## Ru_5 cluster on the clean m-HfO2(-111) surface, lowest-energy structure lying parallel to the surface
r²SCAN+rVV10 results
shortest Ru-Ru distance within the cluster: 2.23 Å
shortest distance to a surface O atom: 2.00 Å
net Bader charge on the cluster: 0.21 e
net Hirshfeld spin moment on the cluster: 1.6 μB
adhesion energy against the free cluster frozen in this shape (positive if bound): 6.96 eV

## pristine molybdenum (110) substrate, Cl atom (in Cl4Mo; bonded to Mo, and to 3 Mo of the surface; one of 2 alike) of the adsorbed product of the step MoCl5 → MoCl4* + Cl*, at a coverage of 0.89/nm²
RPBE ΔSCF on r²SCAN+rVV10 geometries results
remark: its lab check passed, but had no case like this; the product may have lower forms
core-level Cl 2p3/2 binding energy (from the Fermi level, calibrated to one measured line): 199.46 eV

## NH on Si-terminated Mo3Si(110)
r²SCAN+rVV10//rev-vdW-DF2 results
remark: the same calculation in rev-vdW-DF2 missed its lab check
formation energy (against NH3(g) and H2(g)): -0.28 eV

## silicon in Fd-3m, knocked-on silicon atom, PKA bonded to 4 Si, 144-atom supercell, T = 0 K, recoil about 3° off [210] and 38° from the direction to a bonded neighbor, impact parameter 1.4 Å with the Si atom 3.6 Å ahead, single trajectory at a PKA energy of 17.2 eV
r²SCAN molecular dynamics results
potential energy over the perfect crystal's (at 4.18 fs): 1.42 eV
potential energy over the perfect crystal's (at 5.26 fs): 2.19 eV
potential energy over the perfect crystal's (at 7.51 fs): 4.00 eV
potential energy over the perfect crystal's (at 11.25 fs): 5.87 eV
potential energy over the perfect crystal's (at 16.88 fs): 5.48 eV
potential energy over the perfect crystal's (at 24.44 fs): 6.96 eV

## amorphous Si3N4 with 4.3 NH2 and 4.3 NH per nm², reaction N-H* + MoCl5 → N-MoCl4* + HCl at a full inhibitor layer of 1,2,4-triazole (bound by triazole + NH2* → C2H2N3* + NH3; 3.4 per nm²), 1.16 nm² cell, gas at 10 Pa
transition-state theory on rev-vdW-DF2//r²SCAN+rVV10 results
remark: not checked against measurements; its edge-sharing tetrahedra may be unusually reactive; one patch of a glass that a learned potential made; the slab has a lower form; with estimated vibrations
log10 of the rate constant of the reaction from the adsorbed state in s⁻¹ (400 °C): -9.2

## the gas-phase abstraction Rh(cod)Cp + OH → Rh(cyclo[CH2CH2CHCHCH2CHCHCH])Cp + H2O, cod: 1,5-cyclooctadiene
transition-state theory with Eckart tunneling on PW6B95-D3(BJ)//ωB97X-D3(BJ) results
remark: not checked against measurements
log10 of the rate constant in cm³ molecule⁻¹ s⁻¹ (100 °C, high-pressure limit): -13.0
log10 of the rate constant in cm³ molecule⁻¹ s⁻¹ (200 °C, high-pressure limit): -13.0
log10 of the rate constant in cm³ molecule⁻¹ s⁻¹ (300 °C, high-pressure limit): -13.0
log10 of the rate constant in cm³ molecule⁻¹ s⁻¹ (400 °C, high-pressure limit): -12.9

## the gas-phase dissociation PdOBr → PdO + Br
CCSD(T)//ωB97X-D3(BJ) results
remark: not checked against measurements
bond dissociation energy at 0 K: 2.62 eV

## calcium and silicon co-doped zinc blende AlN, 4.17 at.% Ca and 4.17 at.% Si on the cation sublattice, zero pressure, one Al44Ca2Si2N48 SQS
DFT (r2SCAN) results
remark: not checked against measurements
energy relative to the wurtzite phase: 63.8 meV per formula unit